DFT results

Crystal	Space group	Theory	Result
monoclinic Co₂SbTe₂Se	P2₁/c	r²SCAN	bulk modulus 90 GPa
LiPd2ScTe2	P-4m2	r2SCAN+rVV10	volume 21 Å³ per atom